Simulation summary

Y-Hg compound YHg₃ (P6₃/mmc, no. 194) by r2SCAN => shear modulus G 14.6 GPa, Young modulus 41.1 GPa, transverse contraction ratio 0.40, crystal density 12.3 g/cm³, bulk modulus B 69.9 GPa, elastic anisotropy index Aᵁ 1.8
BaCuO2Br (Cmcm) by r2SCAN => shear modulus G 20.1 GPa, Young modulus 52.6 GPa, transverse contraction ratio 0.31, crystal density 4.74 g/cm³, bulk modulus B 38.4 GPa, elastic anisotropy index Aᵁ 1.8
Ca₂RhTiO₆ (calcium rhodium titanium oxide) (P2₁/c, no. 14) by r2SCAN => shear modulus G 87.5 GPa, Young modulus 228 GPa, transverse contraction ratio 0.30, crystal density 4.85 g/cm³, bulk modulus B 191 GPa, elastic anisotropy index Aᵁ 0.13
Mo-Zn compound MoZn₇ (Fm3̄m, no. 225) by r2SCAN => shear modulus G 51.6 GPa, Young modulus 135 GPa, transverse contraction ratio 0.31, crystal density 8.05 g/cm³, bulk modulus B 118 GPa, elastic anisotropy index Aᵁ 1.2
Ag2O3 (Fdd2) by r2SCAN => shear modulus G 38.8 GPa, Young modulus 102 GPa, transverse contraction ratio 0.32, crystal density 7.00 g/cm³, bulk modulus B 84.1 GPa, elastic anisotropy index Aᵁ 1.9; vs lab value: density = 7.084 g/cm³
La₂InN (lanthanum indium nitride) (Cmcm, no. 63) by r2SCAN => shear modulus G 32.2 GPa, Young modulus 83.8 GPa, transverse contraction ratio 0.30, crystal density 6.91 g/cm³, bulk modulus B 69.9 GPa, elastic anisotropy index Aᵁ 1.3
LaNb₂O₆Cl (Pnma, no. 62) by r2SCAN => shear modulus G 63.3 GPa, Young modulus 160 GPa, transverse contraction ratio 0.26, crystal density 5.03 g/cm³, bulk modulus B 111 GPa, elastic anisotropy index Aᵁ 1.0
MnCrO₃ (manganese chromium oxide) (P1̄, no. 2) by r2SCAN+U => shear modulus G 94.6 GPa, Young modulus 245 GPa, transverse contraction ratio 0.30, crystal density 5.14 g/cm³, bulk modulus B 198 GPa, elastic anisotropy index Aᵁ 0.26